Crystal  Case  Functional  Remark  Result
AlP:Sn (F-43m, N_Sn = 7.6×10²⁰ cm⁻³, 3.12% of Al sites)  periodic array of neutral dopants, at the undoped r2SCAN lattice, no spin-orbit coupling  HSE06 on r2SCAN geometries  this method missed its lab check  calculated change in the band gap (undoped host with as many electrons in jellium) -0.039 eV; optical effective mass (undoped host with as many electrons in jellium) 0.403 m_e; unscreened plasma energy (undoped host with as many electrons in jellium) 1.61 eV
GaP:S (F-43m, N_S = 3.9×10²⁰ cm⁻³, 1.56% of P sites)  periodic array of neutral dopants, at the undoped r2SCAN lattice, no spin-orbit coupling  DFT (r2SCAN)  the same calculation in HSE06 missed its lab check  calculated change in the band gap (undoped host with as many electrons in jellium) -0.004 eV
S-doped GaSb (F-43m, 6.25% of Sb sites substituted, 1.1×10²¹ cm⁻³)  periodic array of neutral dopants, at the undoped r2SCAN+rVV10 lattice, no spin-orbit coupling  HSE06 on r2SCAN geometries  this method missed its lab check  calculated change in the band gap (undoped host with as many electrons in jellium) -0.010 eV
C-doped BAs (F-43m, 3.12% of As sites substituted, 1.1×10²¹ cm⁻³)  periodic array of neutral dopants, at the undoped r2SCAN lattice, no spin-orbit coupling  TASK on r2SCAN geometries  the same calculation in HSE06 missed its lab check  calculated change in the band gap (undoped host with as many holes in jellium) 0.020 eV; optical effective mass (undoped host with as many holes in jellium) 0.312 m_e; unscreened plasma energy (undoped host with as many holes in jellium) 2.25 eV
ZnTe:Na (F-43m, N_Na = 5.6×10²⁰ cm⁻³, 3.12% of Zn sites)  periodic array of neutral dopants, at the undoped r2SCAN+rVV10 lattice, no spin-orbit coupling  TASK on r2SCAN geometries  the same calculation in HSE06 missed its lab check  calculated change in the band gap (undoped host with as many holes in jellium) 0.012 eV; rise of the absorption edge (undoped host with as many holes in jellium) 0.293 eV; optical effective mass (undoped host with as many holes in jellium) 0.520 m_e; unscreened plasma energy (undoped host with as many holes in jellium) 1.21 eV
InAlP2, P-4m2 phase, with 6.25% of P replaced by Te (1.4 × 10^21 cm^-3)  ordered alloy, periodic array of neutral dopants, at the undoped r2SCAN lattice, no spin-orbit coupling  LAK on r2SCAN geometries  the same calculation in HSE06 missed its lab check  calculated change in the band gap (undoped host with as many electrons in jellium) 0.000 eV
cubic BN (F-43m) with Be on 1.56% of the B sites (1.3×10²¹ cm⁻³)  periodic array of neutral dopants, at the undoped r2SCAN lattice, no spin-orbit coupling  TASK on r2SCAN geometries  the same calculation in HSE06 missed its lab check  calculated change in the band gap (undoped host with as many holes in jellium) 0.029 eV; optical effective mass (undoped host with as many holes in jellium) 0.674 m_e; unscreened plasma energy (undoped host with as many holes in jellium) 1.65 eV
Sb_Sn-doped Zn2SnO4 (P4122) at 12.5% site fraction, 1.5×10²¹ Sb/cm³  periodic array of neutral dopants, at the undoped r2SCAN lattice, no spin-orbit coupling  DFT (r2SCAN)  the same calculation in HSE06 missed its lab check  calculated change in the band gap (undoped host with as many electrons in jellium) -0.021 eV; rise of the absorption edge (undoped host with as many electrons in jellium) 1.362 eV; optical effective mass (undoped host with as many electrons in jellium) 0.469 m_e; unscreened plasma energy (undoped host with as many electrons in jellium) 2.13 eV
MgZnO2, Pmc2₁ phase, with 6.25% of Zn replaced by Nb (1.3 × 10^21 cm^-3)  ordered alloy, periodic array of neutral dopants, at the undoped r2SCAN lattice, no spin-orbit coupling  HSE06 on r2SCAN geometries  this method missed its lab check  calculated change in the band gap (undoped host with as many electrons in jellium) -0.164 eV; rise of the absorption edge (undoped host with as many electrons in jellium) 0.994 eV; optical effective mass (undoped host with as many electrons in jellium) 0.473 m_e; unscreened plasma energy (undoped host with as many electrons in jellium) 1.96 eV
cubic ZnS (F-43m) with I on 1.56% of the S sites (4.0×10²⁰ cm⁻³)  periodic array of neutral dopants, at the undoped r2SCAN lattice, no spin-orbit coupling  TASK on r2SCAN geometries  the same calculation in HSE06 missed its lab check  calculated change in the band gap (undoped host with as many electrons in jellium) -0.028 eV; rise of the absorption edge (undoped host with as many electrons in jellium) 0.679 eV; optical effective mass (undoped host with as many electrons in jellium) 0.397 m_e; unscreened plasma energy (undoped host with as many electrons in jellium) 1.18 eV
cubic ZnS (F-43m) with Al on 1.56% of the Zn sites (4.0×10²⁰ cm⁻³)  periodic array of neutral dopants, at the undoped r2SCAN lattice, no spin-orbit coupling  LAK on r2SCAN geometries  the same calculation in HSE06 missed its lab check  calculated change in the band gap (undoped host with as many electrons in jellium) -0.001 eV; rise of the absorption edge (undoped host with as many electrons in jellium) 0.741 eV; optical effective mass (undoped host with as many electrons in jellium) 0.375 m_e; unscreened plasma energy (undoped host with as many electrons in jellium) 1.21 eV
ZnTe:Al (F-43m, N_Al = 2.8×10²⁰ cm⁻³, 1.56% of Zn sites)  periodic array of neutral dopants, at the undoped r2SCAN+rVV10 lattice, no spin-orbit coupling  TASK on r2SCAN geometries  the same calculation in HSE06 missed its lab check  calculated change in the band gap (undoped host with as many electrons in jellium) -0.006 eV
GaAlAs2 (P-4m2) with Cd on 6.25% of the Al sites (6.8×10²⁰ cm⁻³)  ordered alloy, periodic array of neutral dopants, at the undoped r2SCAN lattice, no spin-orbit coupling  DFT (r2SCAN)  the same calculation in HSE06 missed its lab check  calculated change in the band gap (undoped host with as many holes in jellium) 0.013 eV; rise of the absorption edge (undoped host with as many holes in jellium) 0.275 eV; optical effective mass (undoped host with as many holes in jellium) 0.486 m_e; unscreened plasma energy (undoped host with as many holes in jellium) 1.39 eV